DFT results

According to r²SCAN+rVV10, Ga2SbSn in I-42d, no. 122 has a mean Bader charge (Ga) of 0.15 e, a mean Bader charge (Sn) of 0.02 e and a mean Bader charge (Sb) of -0.31 e.

According to DFT-r2SCAN, calcium wolframate in P21/c, no. 14 has a mean Bader charge (Ca) of 1.63 e, a mean Bader charge (W) of 3.17 e and a mean Bader charge (O) of -1.20 e.

According to DFT-r2SCAN, AgAlPdZr in F-43m, no. 216 has a mean Bader charge (Zr) of 1.64 e, a mean Bader charge (Pd) of -1.53 e, a mean Bader charge (Ag) of -0.99 e and a mean Bader charge (Al) of 0.88 e.

At the r²SCAN+rVV10 level, AgCl6Cs2Sn in I4/mmm, no. 139 shows a mean Bader charge (Cs) of 0.88 e, a mean Bader charge (Ag) of 0.67 e, a mean Bader charge (Sn) of 1.62 e and a mean Bader charge (Cl) of -0.68 e.

At the DFT-r2SCAN level, HfO6PtSr2 in P21/c, no. 14 shows a mean Bader charge (Sr) of 1.63 e, a mean Bader charge (Pt) of 1.66 e, a mean Bader charge (Hf) of 2.65 e and a mean Bader charge (O) of -1.26 e.

According to r²SCAN+U, CrGdO6Te in P-31c, no. 163 has a mean Bader charge (Gd) of 2.30 e, a mean Bader charge (Cr) of 1.89 e, a mean Bader charge (Te) of 3.43 e and a mean Bader charge (O) of -1.27 e.

At the DFT-r2SCAN level, GeRh3Sc4 in Pmmm, no. 47 shows a mean Bader charge (Sc) of 1.56 e, a mean Bader charge (Rh) of -1.62 e and a mean Bader charge (Ge) of -1.35 e.

According to DFT-r2SCAN, Ta4VW3 in Pmmm, no. 47 has a mean Bader charge (Ta) of 0.52 e, a mean Bader charge (V) of 0.44 e and a mean Bader charge (W) of -0.84 e.

At the r²SCAN+rVV10 level, C20H40N4P2 in P-1 shows a mean Bader charge (C) of 0.13 e, a mean Bader charge (H) of 0.01 e, a mean Bader charge (P) of 1.36 e and a mean Bader charge (N) of -1.46 e.

At the DFT-r2SCAN level, Cu4Sc2Zn3 in C2/m, no. 12 shows a mean Bader charge (Sc) of 1.53 e, a mean Bader charge (Cu) of -0.61 e and a mean Bader charge (Zn) of -0.20 e.

At the DFT-r2SCAN level, BaO15Pb4Ti3Zr2 in Pm, no. 6 shows a mean Bader charge (Ba) of 1.58 e, a mean Bader charge (Pb) of 1.41 e, a mean Bader charge (Zr) of 2.65 e, a mean Bader charge (Ti) of 2.29 e and a mean Bader charge (O) of -1.29 e.

According to r²SCAN+U, Br6PuSr in R-3, no. 148 has a mean Bader charge (Sr) of 1.62 e, a mean Bader charge (Pu) of 2.13 e and a mean Bader charge (Br) of -0.63 e.